formula & case & theory & remark & result \\
\hline
O vacancy with added H and OH near the interface of SiO2 on Si(001) (model 2) & in the silicon, 0.8 Å away from interface 1 & TASK & one site in one model; one charge is only metastable; a lower structure may be missing; the same calculation in HSE06 missed its lab check & ε(+2/0) − E$_{VBM}$, Si -0.80 eV; ε(+1/0) − E$_{VBM}$, Si -1.63 eV \\
Si4O5N2 on Si(001) & Si dangling bond (backed by three Si, a centre of the Pb family) with added SH near the interface, 0.9 Å into the Si from interface 1 & HISS & one site in one model; one charge is only metastable; a lower structure may be missing; the passivant also bonds to other atoms; the same calculation in HSE06 missed its lab check & ε(+1/0) − E$_{VBM}$, Si -1.61 eV \\
interstitial O near the HfSiO$_4$/Si(001) interface & 0.8 Å into the Si from interface 2, the lower (001) face of Si against HfSiO4, bonded to 2 Si at charge 0, bonded to 1 Hf + 1 Si at charge -2 & DFT-r2SCAN & one site in one model; one charge is only metastable; includes a wider rearrangement of the stack; the defect moves or rebonds away from this site; its depth differs with its charge; the same calculation in HSE06 missed its lab check & ε(0/-2) − E$_{VBM}$, Si 0.90 eV; ε(-1/-2) − E$_{VBM}$, Si -0.25 eV \\